With DD-PBE0 on HSE06 geometries, we obtain for the vacancy–B complex (Va(Si)–B(Ge)) in zinc-blende Si0.5Ge0.5 (an ordered alloy, charge -1, spin 1, about C3v symmetry, nucleus: Ge with 4 Si at 2.40 to 2.42 Å, 4.09 Å from the atom with the most spin, mean of 6 alike) (remark: the ground state is unsure; the isotropic part lacks core polarization) a ⁷³Ge isotropic HF parameter a of -4.63 MHz and a b(⁷³Ge) (hyperfine tensor with A∥ = a + 2b) of -0.91 MHz.